First-principles data

Within r2SCAN+rVV10, bismuth ruthenium oxide (BiRuO5) (No. 1) is found to have a hole mass (at 21° from the normal to the bc plane) of 2.3 m_e and a hole mass (at 18° from b) of 9.6 m_e.